Calculated properties

According to HSE06 hybrid DFT, the Na(Zn)–Ag(Zn) pair in zincblende zinc(II) sulfide (in its lowest form at each charge) (remark: the pair may not be bound; not checked against measurements) has a min eig(Pij), elastic dipole tensor, q = -2, EF − E_VBM = 0 (positive for expansion) of 8.2 eV, an intermediate principal value of the elastic dipole tensor (positive = expansive) for charge state -2, Fermi level at the VBM of 10.0 eV and a P1 in the -2 charge state for EF = Ev (elastic dipole principal values ordered P1 ≥ P2 ≥ P3, positive for dilatation of the crystal) of 10.2 eV.
At the ωB97X-D3(BJ) level, the reactant complex (RC) for the ligand-exchange reaction SiBr4 + Al(C2H5)3 → SiBr3CH2CH3 + Al(C2H5)2Br in the gas phase (singlet) shows a Si-Br internuclear distance for the bond broken in going from reactants to products of 2.21 Å, a MBO(Si–Br) for the bond broken during the reaction of 1.12, an Al-C internuclear distance for the bond broken in going from reactants to products of 1.97 Å, a MBO(Al–C) for the bond broken during the reaction of 1.04, a Si-C internuclear distance for the bond formed in going from reactants to products of 3.97 Å and a MBO of the Si–C bond that forms in the reaction of 0.00.
At the r2SCAN+rVV10 level, the etch step (*O)3Si(OH) + HF(g) + NH3(g) → (*O)3SiF + H2O(g) + NH3(g) (HF replacing OH, with NH3 as the proton's relay) on amorphous SiO2 with a free OH density of 1.4 nm⁻² (at the Si that starts bonded to O at 1.62, O at 1.63, O at 1.65 and O at 1.66 Å, whose 1.62 Å bond breaks, 1.45 nm² cell) (remark: not checked against measurements; one patch of a glass that a learned potential made; one site of one small amorphous model; the surface is metastable, as it has a lower form) shows an energy of co-adsorption of both molecules prior to reaction (exothermic negative) of -1.51 eV, an E(separated products) − E(separated reactants) of -0.40 eV, a reaction energy from separated reactants to adsorbed products of -0.99 eV and a desorption energy E_des of both gas-phase products of 0.60 eV.
At the PBE0-D3(BJ)/SMD//B3LYP-D4 level, the attack of HF2⁻, accompanied by NH4⁺, that cleaves the Si–O bond of Si(OSiH3)(OH)F-OSiH3 (a molecular model of SiO2) in water (3 further explicit waters, etchant at 1 mol/L, its parts already together, an alternative to the lowest path found, associative path) (remark: this method missed its lab check) shows an activation free energy at 25 °C (largest rise from the reactants or any earlier minimum) of 51.2 kJ/mol.
According to r2SCAN-D4//ωB97X-D3(BJ), the gas-phase dissociative electron attachment e⁻ + YCp2(SiH3) → YCp2⁻ + SiH3 (remark: not checked against measurements) has a thermodynamic energy threshold E_thr at 0 K of 2.17 eV.
At the HSE06 ΔSCF on r2SCAN+rVV10 geometries level, an F atom (in F4Mo; bonded to Mo, and to Ga of the surface; F-Mo 2.15 Å, F-surface Ga 1.87 Å) of reacted MoF6 (split into F4Mo (on Ga and O) and 2 × F (on Ga)) on bare (010) β-Ga2O3 (coverage 0.73 per nm²) (remark: not checked against measurements; the surface is metastable, as it has a lower form; other products may be lower) shows a ΔBE(F 1s) vs. F bonded to Mo in MoF6(g) of -1.81 eV.
At the PBEsol on rescaled r2SCAN geometries level, Br bound to the Pt vacancy in PtAl2 (platinum dialuminide) [#225] (Br next to 8 Al, including the vacancy's formation, Br taken from Br2 gas, removed Pt referred to the pure element) (remark: not checked against measurements) shows an energy of solution ΔE_sol (ZPE not included) of 2.25 eV and a dissolution energy with r2SCAN zero-point correction of 2.26 eV.
At the PBEsol on HSE06 geometries level, the Pt(Zn) defect in ZnO (zinc(II) oxide) (charge -1, spin 1/2, about Cs symmetry, nucleus: O with 3 Zn at 1.95 Å and 1 Pt at 2.29 Å, 2.29 Å from the atom with the most spin) shows a ¹⁷O Fermi contact term of -100 MHz, an anisotropic ¹⁷O hyperfine coupling constant b (A∥ = a + 2b) of -22.7 MHz, a ¹⁷O quadrupole coupling constant of -2.56 MHz and a Voronoi spin population of the atom of 0.153 electrons.
At the PBEsol on rescaled r2SCAN geometries level, a self-supporting film (orientation (10-10), thickness 0.71 nm) of Ta2N (ditantalum nitride) [#164] (8 atomic layers, both faces Ta-terminated and cut 0.89 Å above the next Ta layer, 300 K, current along [0001]) (remark: not checked against measurements; functionals differ widely on its moments) shows a ballistic conductance per unit width of 6.95 G₀/nm, a Sharvin conductance per unit area of 0.761 ×10¹⁵ S/m², a ballistic conductance per unit area normalised by its bulk value of 0.836 and a σ/σ_bulk in the constant relaxation time approximation with τ = τ_bulk of 0.392.
At the rev-vdW-DF2 level, the reaction Ir(EtCp)(chd)* → Ir(cyclo[CH2CHCHCHCHCH])(EtCp)* + H* on Ir(211) precovered with 7.7 NH per nm² (1.82 nm² cell, chd: 1,3-cyclohexadiene) (remark: this method missed its lab check on clean surfaces' barriers; an adsorbate's ring lies on the surface, and has nearly left its metal) shows an activation energy from the adsorbed reactant of 0.75 eV.
At the HSE06 hybrid DFT level, N vacancy close to the GaN(1-100)/Si3N4 interface (2.5 Å into the amorphous Si3N4 from interface 2, at a site bonded to 3 Si) (remark: one site in one model) shows a net spin polarization N↑ − N↓ in charge state +1 of 0.00 μ_B and a shortest Si-Si distance across the vacancy in charge state +1 of 2.45 Å.
At the RPBE at r2SCAN's lattice level, Ca on Ga's site next to interstitial F in wurtzite GaN [P63mc] (charge -1, C1 symmetry, local vibrational mode: the highest of 9, mostly of atoms other than the defect's F) shows a harmonic frequency of 811 1/cm.
According to HSE06 ΔSCF, a C atom (bonded to 4 Si at 1.86 to 1.93 Å; 3.7 Å from the defect's centre; 3.8 Å into the 4H-SiC from the interface) at interstitial H (charge -1; 6.8 Å into the 4H-SiC from the interface) in a stack of nitrided SiO2 layer on (11-20)-oriented 4H-SiC (remark: atoms' shifts narrowly missed their lab check; one small model of the interface) has a XPS binding-energy shift of C 1s from the same atom's defect-free value of -0.57 eV.
At the PBEsol on HSE06 geometries level, the Va(O)–Ga(Zr) pair in monoclinic zirconium oxide [#14] (charge 0, spin 1/2, on the O site with 3 Zr at a mean 2.09 Å, about C1 symmetry, nucleus: O with 3 Zr at 2.06 to 2.17 Å, 4.58 Å from the atom with the most spin) (remark: this charge is never the stable one) shows a ¹⁷O Fermi contact term of -10.5 MHz, an anisotropic ¹⁷O hyperfine coupling constant b (A∥ = a + 2b) of -4.73 MHz, a ¹⁷O quadrupole coupling constant of 1.50 MHz and a Voronoi spin population of the atom of 0.056 electrons.
According to HSE06 hybrid DFT, the Y(Sn) defect in Zn2SnO4 (zinc orthostannate) [#91] has a shortest Y–O bond length, q = +1 of 2.16 Å, a displacement of Y from the lattice site in charge state +1 of 0.26 Å, a shortest Y–O bond length, q = -1 of 2.16 Å and a displacement of Y from the lattice site in charge state -1 of 0.10 Å.
At the HSE06 ΔSCF on r2SCAN geometries level, the Be(C) defect in 4H-silicon carbide (4H polytype, charge +2, on the C site with 4 Si at 1.89 Å, atom: Si with 3 C at 1.86 to 2.10 Å and 1 Be at 2.44 Å, 1.8 Å from the defect) (remark: such values missed their lab check; the frozen core may make Si's shifts 10 to 20% too large) shows a Si 2p BE shift referenced to the same crystallographic site in the pristine host of 0.67 eV and a Si 2p core-level shift with respect to the site-averaged pristine bulk value of 0.68 eV.
According to ωB97X-D3(BJ), the gas-phase protolysis Hf(N(CH3)2)3Cp + CH3OH → Hf(N(CH3)2)2(CH3O)Cp + HN(CH3)2 has a r(Hf–O) for the bond formed in the first product of 1.95 Å, a Hf–O Mayer bond order in the first product (new bond) of 1.03, a q_Hirshfeld(Hf) in product 1 of 0.65 e, a new H–N bond length in the second product of 1.01 Å and a BO_Mayer(H–N) of the new bond in product 2 of 0.98.
According to LAK with a full core hole on r2SCAN geometries, an O atom (neighbours Ga at 1.82 Å (which has 4 O), Ga at 1.83 Å (4 O), Zn at 2.11 Å (5 O); 2.65 Å from the defect) at an O vacancy (charge +2; the missing O was bonded to 3 Ga; nearest metals Ga at 2.3 Å, Ga at 2.3 Å, Ga at 2.6 Å, Ga at 2.8 Å and Ga at 3.5 Å) in amorphous gallium zinc oxide with an atomic Ga:Zn ratio of 5:1 (remark: such values missed their lab check; a learned potential made the glass) has an O K-edge XANES onset shift (same atom, with defect minus without) of -0.70 eV and a shift of the intensity-weighted mean energy of the O K-edge absorption vs. the same atom with the defect absent of 0.09 eV.
According to BEEF-vdW on rev-vdW-DF2 geometries, an ordered monolayer of the phosphonic acid C4H11O3P (R-PO(OH)2 → RPO3H* + ½ H2, R = butyl) on clean Pt(111) (3.75 molecules per nm², 1 per cell) (remark: this kind of calculation missed its lab check; such changes were mostly too negative) has a WF shift vs. uncoated substrate of -1.62 eV.
At the r2SCAN+rVV10 level, the band of the antisymmetric Rh-O stretch of O bonded to three Rh (4 modes per cell) at the reacting site after the step O2 → O* + O* (O2 dissociates at its O-O bond) on bare Rh(111) (1.0 nm² cell) (remark: such values missed their lab check in r2SCAN+rVV10; the product may have lower forms) shows a harmonic wave number of the lowest-energy mode in the band of 386 1/cm and an upper end of the band's harmonic frequency range of 405 1/cm.
At the rev-vdW-DF2 level, SiH3CH3 adsorbed on the Si-terminated (111) face of C54-type TiSi2 after preadsorption of 5.9 I atoms per nm² (1.36 nm² cell) (remark: the layer has a lower arrangement that the search missed) shows a d_C–H of the adsorbed species of 1.10 Å, a d_C–Si of the adsorbed species of 1.88 Å and a maximum Si-H bond length within the adsorbate of 1.50 Å.
At the RPBE + harmonic transition-state theory on rescaled rev-vdW-DF2 geometries and vibrations level, inward migration of oxygen at the stepped (10-15) surface of ruthenium (the most weakly bound atom of an adsorbed layer of 14.8 O atoms/nm² (15 per cell), with the others left on the surface, from its most stable site on the surface to that up to 2.15 Å deep) (remark: not checked against measurements; the highest saddle may be that of a move along the surface) shows a base-10 logarithm of the rate constant in s⁻¹ at 200 °C of -10.3, a base-10 logarithm of the rate constant in s⁻¹ at 300 °C of -6.2 and a base-10 logarithm of the rate constant in s⁻¹ at 400 °C of -3.4.
According to RPBE//rev-vdW-DF2, CH3CH(CH3)OH(ads) → CH3CH(CH3)O(ads) + H(ads) on Mo(110) at a F precoverage of 10.7 nm⁻² (1.12 nm² cell) (remark: the layer has a lower arrangement that the search missed; the barrier may be too high, as the path starts above the reactants' lowest state; any barrier to entering the layer is left out) has a transition-state level on the energy profile, with the gas-phase reactant as zero of 0.37 eV.
At the BEEF-vdW on rev-vdW-DF2 geometries level, an ordered monolayer of the phosphonic acid C12H27O3P (R-PO(OH)2 → RPO3H* + ½ H2, R = dodecyl) on bare (100)-oriented TiC surface (3.06 molecules per nm², 2 per cell) (remark: this kind of calculation missed its lab check; such changes were mostly too negative) shows a WF shift vs. uncoated substrate of -0.13 eV.